We ran DFT-PBEsol on a S-for-Br substitution (S_Br) (site 1 of 2) in ordered LiBr0.5Cl0.5 [Imma] (substituted fraction x = 1/8) and found that its calculated maximum gap around the Fermi energy is 4.274 eV and its calculated highest occupied to lowest unoccupied eigenvalue gap is 0.000 eV.